Simulation summary

## TaMo$_2$ (space group Fd-3m)
WC results
electronic density of states near the Fermi level (within about 0.2 eV): 1.071 states/eV per atom

## cubic NbC, under biaxial strain of +1.6% in the (110) plane, other dimensions fixed
MS-PBEl results
electronic density of states near the Fermi level (within about 0.2 eV): 0.365 states/eV per atom
mean Fermi speed: 8.134 10⁵ m/s
energy relative to the unstrained structure: 12.54 meV/atom
mean in-plane stress σ$_∥$ (positive = tensile): 11.13 GPa

## HfWSe$_4$ (space group P2/m), under biaxial strain of +2.25% in the (001) plane
r2SCAN+rVV10 results
electronic density of states near the Fermi level (within about 0.2 eV): 0.578 states/eV per atom
energy relative to the unstrained structure: 10.29 meV/atom
mean in-plane stress σ$_∥$ (positive = tensile): 3.113 GPa

## LuScSi2 (space group Amm2)
DFT (PBEsol) results
electronic density of states near the Fermi level (within about 0.2 eV): 0.494 states/eV per atom
mean Fermi speed: 4.599 10⁵ m/s
Hill shear modulus: 72.12 GPa
Young's modulus (Voigt–Reuss–Hill average): 176.2 GPa
Poisson's ratio (Hill): 0.222
aggregate compressional wave velocity V$_P$: 5.707 km s⁻¹